Simulation summary

Compound & System & Method & Remark & Result \\
\hline
In2O3 (Ia-3) with Sn on 6.25% of the In sites (1.9×10²¹ cm⁻³) & periodic array of neutral dopants, site beside 6 O, at the undoped r2SCAN lattice, site symmetry -3, no spin-orbit coupling & r²SCAN & not checked against measurements; another form is close in energy, and other methods may prefer it & shift of the valence band edge on doping (aligned at the host's cores) -0.082 eV; spectral weight kept by the valence band edge 96 %; share of the valence band edge on Sn 0.4 %; shift of the conduction band edge on doping (aligned at the host's cores) -0.162 eV; spectral weight kept by the conduction band edge 98 %; share of the conduction band edge on Sn 4.2 % \\
4H-SiC (P63mc) with P on 6.25% of the C sites (3.0×10²¹ cm⁻³) & periodic array of neutral dopants, site beside 4 Si (hexagonal), at the undoped r2SCAN lattice, site symmetry 3m, no spin-orbit coupling & LAK on r2SCAN geometries & not checked against measurements; another form is close in energy, and other methods may prefer it; its carriers are neither clearly free nor bound & shift of the valence band edge on doping (aligned at the host's cores) 0.327 eV; spectral weight kept by the valence band edge 64 %; share of the valence band edge on P 26 % \\
Ga-site-doped GaN (P63mc, [Ge]/([Ge]+[Ga]) = 2.78%, N_Ge = 1.2×10²¹ cm⁻³) & periodic array of neutral dopants, at the undoped r2SCAN lattice, no spin-orbit coupling & TASK on r2SCAN geometries & not checked against measurements & shift of the valence band edge on doping (aligned at the host's cores) -0.047 eV; spectral weight kept by the valence band edge 96 %; share of the valence band edge on Ge 0.2 %; shift of the conduction band edge on doping (aligned at the host's cores) -0.140 eV; spectral weight kept by the conduction band edge 98 %; share of the conduction band edge on Ge 2.5 % \\
P-4m2 phase of Si₃Ge with arsenic substituted for 2.08% of its germanium atoms (2.5×10²⁰ dopants per cm³) & ordered alloy, periodic array of neutral dopants, at the undoped r2SCAN lattice, no spin-orbit coupling & LAK on r2SCAN geometries & not checked against measurements & shift of the valence band edge on doping (aligned at the host's cores) -0.015 eV; spectral weight kept by the valence band edge 98 %; share of the valence band edge on As 0.3 %; shift of the conduction band edge on doping (aligned at the host's cores) -0.058 eV; spectral weight kept by the conduction band edge 94 %; share of the conduction band edge on As 3.5 % \\
GaAs (F-43m) with N on 3.12% of the As sites (6.9×10²⁰ cm⁻³) & periodic array of neutral dopants, at the undoped r2SCAN lattice, no spin-orbit coupling & r²SCAN & not checked against measurements & shift of the valence band edge on doping (aligned at the host's cores) -0.037 eV; spectral weight kept by the valence band edge 95 %; share of the valence band edge on N 1.4 %; shift of the conduction band edge on doping (aligned at the host's cores) -0.566 eV; spectral weight kept by the conduction band edge 58 %; share of the conduction band edge on N 5.4 % \\
ZnO in the P63mc structure containing 5.9×10²⁰ zirconium impurities per cubic centimeter on 1.39% of the zinc lattice positions & periodic array of neutral dopants, at the undoped r2SCAN lattice, no spin-orbit coupling & r²SCAN & not checked against measurements & shift of the valence band edge on doping (aligned at the host's cores) -0.010 eV; spectral weight kept by the valence band edge 92 %; share of the valence band edge on Zr 0.0 %; shift of the conduction band edge on doping (aligned at the host's cores) -0.026 eV; spectral weight kept by the conduction band edge 98 %; share of the conduction band edge on Zr 0.6 % \\
Zn-site-doped ZnO (P63mc, [Zr]/([Zr]+[Zn]) = 6.25%, N_Zr = 2.6×10²¹ cm⁻³) & periodic array of neutral dopants, at the undoped r2SCAN lattice, no spin-orbit coupling & r²SCAN & not checked against measurements & shift of the valence band edge on doping (aligned at the host's cores) 0.043 eV; spectral weight kept by the valence band edge 67 %; share of the valence band edge on Zr 0.1 %; shift of the conduction band edge on doping (aligned at the host's cores) -0.114 eV; spectral weight kept by the conduction band edge 94 %; share of the conduction band edge on Zr 2.3 % \\
heavily doped Si (Fd-3m) with Sn substituting for 1.85% of the host atoms (9.2×10²⁰ cm⁻³) & periodic array of neutral dopants, at the undoped r2SCAN lattice, no spin-orbit coupling & HSE06 on r2SCAN geometries & not checked against measurements & shift of the valence band edge on doping (aligned at the host's cores) 0.066 eV; spectral weight kept by the valence band edge 95 %; share of the valence band edge on Sn 7.0 %; shift of the conduction band edge on doping (aligned at the host's cores) 0.001 eV; spectral weight kept by the conduction band edge 99 %; share of the conduction band edge on Sn 2.5 % \\
Si₃Ge (P-4m2) at a substitutional Al doping level of 1.5×10²¹/cm³ (12.5% of Ge positions) & ordered alloy, periodic array of neutral dopants, at the undoped r2SCAN lattice, no spin-orbit coupling & HSE06 on r2SCAN geometries & not checked against measurements & shift of the valence band edge on doping (aligned at the host's cores) 0.181 eV; spectral weight kept by the valence band edge 95 %; share of the valence band edge on Al 4.2 %; shift of the conduction band edge on doping (aligned at the host's cores) 0.105 eV; spectral weight kept by the conduction band edge 90 %; share of the conduction band edge on Al 2.4 % \\
heavily doped Ge (Fd-3m) with Sn substituting for 0.781% of the host atoms (3.4×10²⁰ cm⁻³) & periodic array of neutral dopants, at the undoped r2SCAN lattice, no spin-orbit coupling, conduction band edge taken at L & HSE06 on r2SCAN geometries & not checked against measurements & shift of the valence band edge on doping (aligned at the host's cores) 0.010 eV; spectral weight kept by the valence band edge 99 %; share of the valence band edge on Sn 1.3 %; shift of the conduction band edge on doping (aligned at the host's cores) 0.008 eV; spectral weight kept by the conduction band edge 99 %; share of the conduction band edge on Sn 0.5 % \\
GaN (P63mc) with Mg on 6.25% of the Ga sites (2.7×10²¹ cm⁻³) & periodic array of neutral dopants, at the undoped r2SCAN lattice, no spin-orbit coupling & HSE06 on r2SCAN geometries & not checked against measurements & shift of the valence band edge on doping (aligned at the host's cores) 0.202 eV; spectral weight kept by the valence band edge 72 %; share of the valence band edge on Mg 1.1 %; spin splitting of the valence band edge (minority minus majority) 0.442 eV; shift of the conduction band edge on doping (aligned at the host's cores) 0.150 eV; spectral weight kept by the conduction band edge 98 % \\
Zn-site-doped ZnO (P63mc, [Ga]/([Ga]+[Zn]) = 6.25%, N_Ga = 2.6×10²¹ cm⁻³) & periodic array of neutral dopants, at the undoped r2SCAN lattice, no spin-orbit coupling & LAK on r2SCAN geometries & not checked against measurements & shift of the valence band edge on doping (aligned at the host's cores) -0.035 eV; spectral weight kept by the valence band edge 81 %; share of the valence band edge on Ga 0.1 %; shift of the conduction band edge on doping (aligned at the host's cores) -0.206 eV; spectral weight kept by the conduction band edge 97 %; share of the conduction band edge on Ga 6.2 % \\